Calculated properties

PBE+D3(BJ) run on Mo₃NbS₈ (P6̄m2) finished: formation enthalpy = -1.04 eV atom⁻¹
PBE run on GaIn₃O₆ (R3) finished: formation enthalpy = -1.54 eV atom⁻¹
PBE run on SnVS₂Se₂ (P3m1) (remark: doubtful: it includes the strain energy of another functional's geometry) finished: formation enthalpy = -0.45 eV atom⁻¹
AM05 run on Zn₇CuC₂ (P4/mmm) (remark: doubtful: it includes the strain energy of another functional's geometry) finished: formation enthalpy = 0.64 eV atom⁻¹
MACE-MPA-0 (machine-learned potential) run on TaSnS2Se2 (P3m1) (remark: doubtful: it includes the strain energy of another functional's geometry) finished: formation enthalpy = -0.56 eV atom⁻¹
PBE run on PtCs₂C₂ (P3̄m1) finished: formation enthalpy = -0.14 eV atom⁻¹
LDA run on Sn₄Ni₃Co (R3) (remark: doubtful: it includes the strain energy of another functional's geometry) finished: formation enthalpy = 0.09 eV atom⁻¹
PBEsol run on AlIn₃P₂Sb₂ (R3m) finished: formation enthalpy = -0.09 eV atom⁻¹
PBE run on NbTaC₂ (P6̄) finished: formation enthalpy = -0.16 eV atom⁻¹
PBE+D3(BJ) run on Ca₂H₂ClBr (P4mm) finished: formation enthalpy = -1.58 eV atom⁻¹
WC run on Be₂CdGe₂ (P4/nmm) (remark: doubtful: it includes the strain energy of another functional's geometry) finished: formation enthalpy = 0.25 eV atom⁻¹
r²SCAN+rVV10 run on Sc₂O₃ (R3̄c) (remark: doubtful: it includes the strain energy of another functional's geometry) finished: formation enthalpy = -3.91 eV atom⁻¹ [experimental value: Sc2O3 (Ia-3): formation enthalpy -1910.6 kJ/mol]
SevenNet-l3i5+D3(BJ) (machine-learned potential) run on SnSi₅C₆ (P3m1) finished: formation enthalpy = -0.05 eV atom⁻¹
PBE run on LaNaSi₄ (Pmmm) (remark: doubtful: it includes the strain energy of another functional's geometry) finished: formation enthalpy = -0.22 eV atom⁻¹
PBE run on GeHfCSn (R3m) finished: formation enthalpy = 0.44 eV atom⁻¹
MACE-MPA-0 (machine-learned potential) run on NbTiNO₃ (P2₁) finished: formation enthalpy = -2.41 eV atom⁻¹
vdW-DF-cx run on Ti₅NbHf₂Si₈ (Pmm2) (remark: doubtful: it includes the strain energy of another functional's geometry) finished: formation enthalpy = -0.54 eV atom⁻¹
PBE run on NdFeC2 (P41) finished: formation enthalpy = -0.19 eV atom⁻¹
PBE+SOC run on zinc-blende SiGe (F-43m) finished: formation enthalpy = 0.04 eV atom⁻¹
LDA run on Si4GeSn3 (Cm) (remark: doubtful: it includes the strain energy of another functional's geometry) finished: formation enthalpy = 0.14 eV atom⁻¹
MACE-MPA-0 (machine-learned potential) run on TiHfPb₂O₆ (I4/m) finished: formation enthalpy = -2.58 eV atom⁻¹
PBE run on Sn₅Ni₅Zr₄Y (R3m) finished: formation enthalpy = -0.67 eV atom⁻¹
r2SCAN run on WZrCs₂Cl₆ (P3̄m1) (remark: doubtful: it includes the strain energy of another functional's geometry) finished: formation enthalpy = -1.57 eV atom⁻¹
PBE+rVV10L run on Pt₄GeSi₃ (Pm) (remark: doubtful: it includes the strain energy of another functional's geometry) finished: formation enthalpy = -0.62 eV atom⁻¹